Simulation summary

Ru substituting for Si in 4H-SiC [P63mc, #186] (4H polytype, charge +1, spin 1/2, on the hexagonal site of Si, about C1 symmetry, nucleus: Si with 4 C at 1.87 to 1.91 Å, 3.11 Å from the atom with the most spin) was studied in HSE06 (remark: sensitive to the k-mesh; rough, as it's sensitive to the k-mesh; the isotropic part lacks core polarization), where its A_iso(²⁹Si) equals -16.9 MHz and its ²⁹Si anisotropic HFCC A_aniso (A∥ = A_iso + 2A_aniso) equals -2.40 MHz.